Simulation summary

According to r2SCAN-D4/SMD//B3LYP-D4, Ge-O bond breaking by acid hydrolysis (H3O⁺, aqueous) in the Ge(OH)-OGeOH cluster model of GeO (3 further explicit waters, etchant at 1 mol/L, associative path) (remark: this method missed its lab check) has a maximum Gibbs energy rise from the reactants or any minimum to a later transition state at 25 °C of 36.8 kJ mol⁻¹ and a lg(k/s⁻¹) per bond from Eyring theory at 25 °C and c(etchant) = 1 mol/L of 6.3.
At the ωB97M-V/SMD//B3LYP-D4 level, the aqueous oxidation of the Si-Ge bond of SiH2-Ge on an edge of a ten-atom cage cut from silicon and capped with H, as on a (100) face, with Si elsewhere (a cluster model of SiGe) by peracetic acid (3 further explicit waters, etchant at 1 mol/L, one-step oxidation) (remark: this method missed its lab check; a structure keeps a stray imaginary mode; ωB97M-V's barriers for Ge and SiGe are far above those from measured etch rates) shows a maximum Gibbs energy rise from the reactants or any minimum to a later transition state at 25 °C of 116.5 kJ mol⁻¹, a lg(k/s⁻¹) per bond from Eyring theory at 25 °C and c(etchant) = 1 mol/L of -7.6 and a log10 k_Eyring (second order, per bond, k in L mol⁻¹ s⁻¹, dilute limit, 25 °C) of -7.6.
At the r2SCAN-D4/SMD//B3LYP-D4 level, aqueous cleavage of the Ge-O bond in Ge(GeH3)3-OGeH3 (cluster model of germanium's native oxide) by HCl (3 further explicit waters, etchant at 1 mol/L, its parts already together, an alternative to the lowest path found, direct path with no adduct) (remark: this method missed its lab check) shows a maximum Gibbs energy rise from the reactants or any minimum to a later transition state at 25 °C of 30.2 kJ mol⁻¹.
According to PBE0-D3(BJ)/SMD//B3LYP-D4, the aqueous reaction of HF with Si(OH)3–NHSiH3 (a molecular model of silicon nitride) to cleave the Si–N linkage (1 further explicit water, etchant at 1 mol/L, associative path) (remark: this method missed its lab check; ωB97M-V's Si-N barriers are far below those from measured etch rates) has a maximum Gibbs energy rise from the reactants or any minimum to a later transition state at 25 °C of 63.7 kJ mol⁻¹ and a lg(k/s⁻¹) per bond from Eyring theory at 25 °C and c(etchant) = 1 mol/L of 1.6.
At the ωB97M-V/C-PCM//B3LYP-D4 level, the aqueous cleavage of the Si-Si bond of SiF2-Si on an edge of a ten-atom cage cut from silicon and capped with H, as on a (100) face (a cluster model of silicon) by acid hydrolysis with H3O⁺ (3 further explicit waters, etchant at 1 mol/L, associative path) (remark: this method missed its lab check; rough, as its top isn't a saddle; probably too high, as the hydronium must stay beside the bond) shows a maximum Gibbs energy rise from the reactants or any minimum to a later transition state at 25 °C of 164.9 kJ mol⁻¹ and a lg(k/s⁻¹) per bond from Eyring theory at 25 °C and c(etchant) = 1 mol/L of -16.1.
According to r2SCAN-D4/SMD//B3LYP-D4, the aqueous cleavage of the Si-O bond of Si(OH)3-OSi(OH)3 (a cluster model of SiO2) by H3PO4 (1 further explicit water, etchant at 1 mol/L, an alternative to the lowest path found, associative path) (remark: this method missed its lab check) has a maximum Gibbs energy rise from the reactants or any minimum to a later transition state at 25 °C of 78.1 kJ mol⁻¹.
According to LC-ωPBE-D3(BJ)/SMD//B3LYP-D4, the aqueous cleavage of the Si-N bond of Si(OSiH3)3-NHSiH3 (a cluster model of silicon oxynitride) by HO2⁻ (keeping its O-O bond) (3 further explicit waters, etchant at 1 mol/L, associative path) (remark: this method missed its lab check; ωB97M-V's Si-N barriers are far below those from measured etch rates) has a maximum Gibbs energy rise from the reactants or any minimum to a later transition state at 25 °C of 35.8 kJ mol⁻¹ and a lg(k/s⁻¹) per bond from Eyring theory at 25 °C and c(etchant) = 1 mol/L of 6.5.
According to r2SCAN-D4/SMD//B3LYP-D4, the aqueous cleavage of the Ge-Si bond of GeH2(SiH3)-SiH3 (a cluster model of SiGe) by F⁻ (6 further explicit waters, etchant at 1 mol/L, direct path with no adduct) (remark: this method missed its lab check; rough, as its top isn't a saddle; ωB97M-V's barriers for Ge and SiGe are far above those from measured etch rates) has a maximum Gibbs energy rise from the reactants or any minimum to a later transition state at 25 °C of 169.9 kJ mol⁻¹ and a lg(k/s⁻¹) per bond from Eyring theory at 25 °C and c(etchant) = 1 mol/L of -17.0.
According to ωB97M-V/C-PCM//B3LYP-D4, attack by OH⁻(aq) on the SiON model cluster Si(OSiH3)2(NH2)-OSiH3 with rupture of the Si–O bond (3 further explicit waters, etchant at 1 mol/L, associative path) (remark: this method missed its lab check; probably overstates the barrier, as another protonated group would leave first) has a Δ‡G at 25 °C (greatest increase from the reactants or any preceding local minimum, counting those off the path) of 45.5 kJ mol⁻¹.
At the ωB97M-V/C-PCM//B3LYP-D4 level, the aqueous-phase scission of the Si-O linkage by H3PO4 in the Si(CH3)(OH)2-OSiH3 cluster representing a low-κ SiCOH dielectric (2 further explicit waters, etchant at 1 mol/L, an alternative to the lowest path found, associative path) (remark: this method missed its lab check) shows a maximum Gibbs energy rise from the reactants or any minimum to a later transition state at 25 °C of 87.1 kJ mol⁻¹.
According to PBE0-D3(BJ)/SMD//B3LYP-D4, the aqueous cleavage of the Si-Si bond of SiF3-SiH(SiH3)2 (a cluster model of silicon) by water (3 further explicit waters, in pure water, associative path) (remark: this method missed its lab check) has a maximum Gibbs energy rise from the reactants or any minimum to a later transition state at 25 °C of 74.2 kJ mol⁻¹ and a per-bond log10 TST rate (rate in s⁻¹) in water alone at T = 25 °C of -0.2.
According to LC-ωPBE-D3(BJ)/SMD//B3LYP-D4, the aqueous cleavage of the Si-H bond of Si-H at a corner of a ten-atom cage cut from silicon and capped with H, as on a (111) face (a cluster model of silicon) by F⁻ with NH4⁺ (3 further explicit waters, etchant at 1 mol/L, its parts already together, associative path) (remark: this method missed its lab check) has a maximum Gibbs energy rise from the reactants or any minimum to a later transition state at 25 °C of 140.6 kJ mol⁻¹ and a log10 of the Eyring rate constant per bond (s⁻¹) at 25 °C and 1 M preassociated etchant of -11.8.
At the ωB97M-V/C-PCM//B3LYP-D4 level, Si–Ge bond cleavage in Si(OH)F2-GeH3 (a cluster model of SiGe) by OH⁻ in aqueous solution (3 further explicit waters, etchant at 1 mol/L, associative path) (remark: this method missed its lab check; ωB97M-V's barriers for Ge and SiGe are far above those from measured etch rates) shows a maximum Gibbs energy rise from the reactants or any minimum to a later transition state at 25 °C of 47.7 kJ mol⁻¹ and a lg(k/s⁻¹) per bond from Eyring theory at 25 °C and c(etchant) = 1 mol/L of 4.4.
According to ωB97M-V/SMD//B3LYP-D4, the H3O⁺-assisted aqueous reaction of H3PO4 with the low-k SiOCH model cluster Si(CH3)(OH)2-OSi(OH)3 that breaks the Si–O bond (3 further explicit waters, etchant at 1 mol/L, its parts already together, associative path) (remark: this method missed its lab check) has a maximum Gibbs energy rise from the reactants or any minimum to a later transition state at 25 °C of 78.6 kJ mol⁻¹ and a log10 of the Eyring rate constant per bond (s⁻¹) at 25 °C and 1 M preassociated etchant of -1.0.
According to ωB97M-V/SMD//B3LYP-D4, the aqueous cleavage of the Ti-O bond of Ti(OH)3-OTi(OH)3 (a cluster model of TiO2) by water (helped by NH3) (3 further explicit waters, etchant at 1 mol/L, hydrolysis) (remark: this method missed its lab check; B3LYP-D4 and ωB97M-V disagree, so the saddle may be misplaced; the metal has fewer neighbors than in many solids, so may react far more easily than its film; the metal may hold too few waters; ωB97M-V's barriers on metals are below measured ones; forms with a further bridge, which can be much lower, were left out) has a maximum Gibbs energy rise from the reactants or any minimum to a later transition state at 25 °C of 29.1 kJ mol⁻¹ and a lg(k/s⁻¹) per bond from Eyring theory at 25 °C and c(etchant) = 1 mol/L of 7.7.
At the r2SCAN-D4/SMD//B3LYP-D4 level, Ge-H bond oxidation by CH3CO3H with HF in aqueous solution, GeH2(SiH3)-H cluster model of SiGe (3 further explicit waters, etchant at 1 mol/L, its parts already together, one-step oxidation) (remark: this method missed its lab check; B3LYP-D4 and ωB97M-V disagree, so the saddle may be misplaced; ωB97M-V's barriers for Ge and SiGe are far above those from measured etch rates) shows a maximum Gibbs energy rise from the reactants or any minimum to a later transition state at 25 °C of 68.5 kJ mol⁻¹ and a log10 of the Eyring rate constant per bond (s⁻¹) at 25 °C and 1 M preassociated etchant of 0.8.
According to PBE0-D3(BJ)/SMD//B3LYP-D4, the hydrolysis of the Si–C bond in Si(OH)3-CH2Si(OH)3 (a cluster model of SiC or SiCO) by water in aqueous solution (3 further explicit waters, in pure water, associative path) (remark: this method missed its lab check) has a maximum Gibbs energy rise from the reactants or any minimum to a later transition state at 25 °C of 164.0 kJ mol⁻¹ and a per-bond log10 TST rate (rate in s⁻¹) in water alone at T = 25 °C of -15.9.
According to ωB97M-V/C-PCM//B3LYP-D4, Al-P bond breaking by acid hydrolysis (H3O⁺, aqueous) in the Al(OH)2(H2O)-PH2 cluster model of AlP (3 further explicit waters, etchant at 1 mol/L, hydrolysis) (remark: this method missed its lab check; the metal has fewer neighbors than in many solids, so may react far more easily than its film; the metal may hold too few waters; ωB97M-V's barriers on metals are below measured ones) has a maximum Gibbs energy rise from the reactants or any minimum to a later transition state at 25 °C of 39.1 kJ mol⁻¹ and a lg(k/s⁻¹) per bond from Eyring theory at 25 °C and c(etchant) = 1 mol/L of 5.9.
According to r2SCAN-D4/SMD//B3LYP-D4, aqueous-phase rupture of the Si–Ge linkage in SiH(GeH3)(OH)-GeH3, a cluster mimicking SiGe, by HF2⁻ in the presence of NH4⁺ (3 further explicit waters, etchant at 1 mol/L, its parts already together, associative path) (remark: this method missed its lab check; ωB97M-V's barriers for Ge and SiGe are far above those from measured etch rates) has a maximum Gibbs energy rise from the reactants or any minimum to a later transition state at 25 °C of 52.5 kJ mol⁻¹ and a log10 of the Eyring rate constant per bond (s⁻¹) at 25 °C and 1 M preassociated etchant of 3.6.
At the LC-ωPBE-D3(BJ)/SMD//B3LYP-D4 level, the cleavage of the B–O bond in the borosilicate glass model cluster B(OH)2-OSi(OH)3 by aqueous H3PO4 (no further explicit waters, etchant at 1 mol/L, associative path) (remark: this method missed its lab check) shows a maximum Gibbs energy rise from the reactants or any minimum to a later transition state at 25 °C of 50.0 kJ mol⁻¹ and a lg(k/s⁻¹) per bond from Eyring theory at 25 °C and c(etchant) = 1 mol/L of 4.0.
At the r2SCAN-D4/SMD//B3LYP-D4 level, the attack of water that breaks the Si–Si bond of the SiGe cluster model Si(OH)3-Si(GeH3)3 in the aqueous phase (3 further explicit waters, in pure water, an alternative to the lowest path found, associative path) (remark: this method missed its lab check) shows a maximum Gibbs energy rise from the reactants or any minimum to a later transition state at 25 °C of 74.6 kJ mol⁻¹.
At the LC-ωPBE-D3(BJ)/SMD//B3LYP-D4 level, the silicon nitride wet-etch step in which aqueous F⁻ with NH4⁺ breaks the Si-N bond of the model cluster Si(NHSiH3)2(NH2)-NH2 (3 further explicit waters, etchant at 1 mol/L, its parts already together, an alternative to the lowest path found, associative path) (remark: this method missed its lab check; ωB97M-V's Si-N barriers are far below those from measured etch rates) shows a maximum Gibbs energy rise from the reactants or any minimum to a later transition state at 25 °C of 43.9 kJ mol⁻¹.
According to LC-ωPBE-D3(BJ)/SMD//B3LYP-D4, the aqueous cleavage of the Si-H bond of SiH-H on an edge of a ten-atom cage cut from silicon and capped with H, as on a (100) face (a cluster model of silicon) by OH⁻ with N(CH3)4⁺ (3 further explicit waters, etchant at 1 mol/L, its parts already together, an alternative to the lowest path found, associative path) (remark: this method missed its lab check) has a maximum Gibbs energy rise from the reactants or any minimum to a later transition state at 25 °C of 59.2 kJ mol⁻¹.
At the ωB97M-V/SMD//B3LYP-D4 level, the Ge–Ge bond-breaking reaction of NH4⁺/HF2⁻ with GeH(GeH3)(OH)-GeH3, a cluster model for germanium, in water (3 further explicit waters, etchant at 1 mol/L, its parts already together, direct path with no adduct) (remark: this method missed its lab check; a lower path may exist; ωB97M-V's barriers for Ge and SiGe are far above those from measured etch rates) shows a maximum Gibbs energy rise from the reactants or any minimum to a later transition state at 25 °C of 137.0 kJ mol⁻¹ and a log10 of the Eyring rate constant per bond (s⁻¹) at 25 °C and 1 M preassociated etchant of -11.2.